DFT results

Crystal  Space group  Case  Theory  Remark  Result
InGaZnO4  P2/m, no. 10  Li(Zn)–F(O) complex, no cation disorder, lowest-energy defect geometry at each charge  hybrid DFT (HSE06)  not checked against measurements  minimum principal component of the elastic dipole tensor for q = 0 (positive = expansive) -3.1 eV; median of the three elastic dipole tensor eigenvalues for the defect with charge 0 (positive when the crystal tends to expand) -0.4 eV; maximum eigenvalue of the elastic dipole tensor Pij for q = 0 (positive = expansive) -0.1 eV
SiClCH2CHCH2* ⟶ SiCH2CHCH2* + Cl* at the Si-terminated (011) facet of PtSi (lattice constants b < a < c)  -  -  rev-vdW-DF2  not checked against measurements  reaction energy with each species adsorbed separately -0.20 eV
an isolated pair of neutral Ca and Mo atoms  -  lowest electronic state found, relative to the separate atoms  scalar-relativistic PBE0  not checked against measurements  two-body interaction energy at 0.25 Å separation 8887.3 eV; two-body interaction energy at 0.3 Å separation 5891.3 eV; two-body interaction energy at 0.35 Å separation 4058.1 eV; two-body interaction energy at 0.4 Å separation 2805.4 eV; two-body interaction energy at 0.45 Å separation 2009.1 eV; two-body interaction energy at 0.5 Å separation 1482.3 eV
clean Mo(110) surface  -  reaction MoCl5 → MoCl4* + Cl* at a full inhibitor layer of trimethylamine (bound by NMe3 → C3H8N* + ½ H2; 3.3 per nm²), less one molecule per cell,, 1.54 nm² supercell  r²SCAN+rVV10  not checked against measurements; other bonds change too  ΔE, separated reactants → adsorbed products -7.20 eV
AlN  -  Ge(N), charge 0, spin 1/2, about C1 symmetry, nucleus: Al with 3 N at 1.88 to 1.89 Å and 1 Ge at 2.26 Å, 2.26 Å from the atom with the most spin  DD-PBE0 on HSE06 geometries  -  ²⁷Al CQ 3.29 MHz; site spin magnetisation (Voronoi-cell integration) 0.006 electrons
Pt in place of one Al atom in the top plane of the Al(111) surface  -  -  RPBE on rescaled rev-vdW-DF2 geometries  the same calculation in rev-vdW-DF2 missed its lab check on pure metals; reference state: run without spin, though it may be magnetic  E_segr from a like site at 4.7 Å depth to this site (negative if exothermic) -0.01 eV
isolated Na⁰–Tc⁰ atom pair  -  unrestricted formalism, lowest electronic state obtained  scalar-relativistic r²SCAN  -  net number of unpaired spins at a separation of 1.4 Å 2; net number of unpaired spins at a separation of 1.5 Å 2; net number of unpaired spins at a separation of 1.8 Å 4; net number of unpaired spins at a separation of 2 Å 4; net number of unpaired spins at a separation of 2.2 Å 4; net number of unpaired spins at a separation of 2.4 Å 4
Al(CH3CH(CH2)CH3)2Cp adsorbed on Al/Co-terminated CoAl(110)  -  -  rev-vdW-DF2  -  shortest Al–Co bond length between adsorbate and surface 2.44 Å; shortest Al-Al bond length at the adsorbate/surface interface 2.64 Å; shortest H–Co bond length between adsorbate and surface 1.77 Å; shortest C–Co bond length between adsorbate and surface 2.06 Å; shortest C–Al bond length between adsorbate and surface 2.21 Å; maximum Al-C bond length within the adsorbate 2.21 Å
O vacancy near the SiO2/4H-SiC interface on the polar basal-plane faces  -  interface 2 between 4H-SiC (C face, (000-1)) and amorphous SiO2, 2.5 Å into the SiO2, 2 Si nearest neighbours  hybrid DFT (HSE06)  one site in one model  spin-only total magnetic moment of the supercell, charge state 0 0.00 μ_B; smallest Si-Si interatomic distance across the vacant site (charge state 0) 2.63 Å
dissociation of rearranged GaH2F⁺ into GaHF and H⁺ in the gas phase  -  -  ωB97M-V//ωB97X-D3(BJ)  not checked against measurements  ΔE_diss(0 K) 7.48 eV
m-Hf0.5Zr0.5O2 (010) slab in vacuum (P21/c, 6 cation layers)  -  alternating Hf/Zr layers, 2 substitution(s) of 2 F for one O per 27 Å² cell on each side  one-shot HSE06 on r²SCAN+rVV10 orbitals and geometries  not checked against measurements; the k-mesh can miss a band edge  depth of the bulk conduction band minimum below the mean vacuum level of the two faces 4.34 eV
gaseous BCl2(StBu)⁺  -  doublet, cation of: (tert-butanethiolato)dichloroborane  ωB97X-D3(BJ)  -  centre-to-ligand B–Cl distance 1.705 Å; B–S interatomic distance 1.886 Å; Cl-B-Cl bond angle 128 °; narrowest Cl–B–S angle 115 °; maximum Cl-B-S angle 117 °